Simulation summary

crystal; symmetry; functional; remark; calculated onset above band gap [eV]; onset of direct absorption at 10 per μm [eV]; direct absorption at 589 nm [per μm]; efficiency of an ideal solar cell 0.5 μm thick by direct absorption [%]
TaSe2; C2/m; r2SCAN+rVV10 shifted to the HSE06 gap; -; 0.26; 1.46; 45; 14.7
tetragonal Mg₃AsN; P4/mbm; r2SCAN shifted to the HSE06 gap; -; 0.05; 2.76; 0.00; 16.3
tetragonal Ag₂MnGeTe₄; I4̄2m; r2SCAN+rVV10 shifted to the HSE06 gap; -; 0.03; 1.38; 14; 24.4
tetragonal K₂OsO₂(OH)₄; I4/mmm; r2SCAN shifted to the HSE06 gap; -; 0.03; 2.13; 8.1; 20.6
triclinic potassium neptunium plutonium bromide (K₂NpPuBr₈); P1̄; r2SCAN+rVV10 shifted to the HSE06 gap; -; 0.16; 5.24; 0.00; 3.3
monoclinic Ga₂TeSeS; Cc; r2SCAN+rVV10 shifted to the HSE06 gap; -; 0.16; 2.79; 0.97; 19.7
triclinic sodium nickel neptunium selenide (Na₂Ni₂NpSe₄); P1̄; r2SCAN shifted to the HSE06 gap; -; 0.24; 1.77; 33; 25.3
orthorhombic iridium sulfide (IrS₂); Pnma; r2SCAN shifted to the HSE06 gap; -; 0.22; 2.02; 12; 26.9
monoclinic strontium holmium molybdenum oxide (Sr₂HoMoO₆); P2₁/c; r2SCAN+U shifted to the HSE06 gap; 4f levels left out; 0.40; 1.86; 6.0; 14.5
orthorhombic samarium palladium oxide (Sm₂PdO₄); Cmce; r2SCAN shifted to the HSE06 gap; 4f levels left out; 0.84; 2.55; 0.026; 8.1
monoclinic platinum indium sulfide (Pt₅In₂S₆); P2₁/c; r2SCAN shifted to the HSE06 gap; -; 0.20; 1.25; 36; 16.0
triclinic copper zinc indium sulfide (CuZn₃InS₅); P1; r2SCAN shifted to the HSE06 gap; -; 0.07; 3.40; 0.00; 16.9
orthorhombic Cs₂MgPo₂; Ibam; r2SCAN+rVV10 shifted to the HSE06 gap; -; 0.33; 3.34; 0.00; 8.8
GaTi2V2Se8; Imm2; r2SCAN shifted to the HSE06 gap; -; 0.11; 1.80; 21; 26.3
CaPd3F9; Cc; r2SCAN shifted to the HSE06 gap; -; 0.02; 2.25; 0.00; 17.9
monoclinic barium yttrium silver selenide (BaYAgSe₃); P2₁/m; r2SCAN+rVV10 shifted to the HSE06 gap; -; 0.62; 3.37; 0.16; 12.3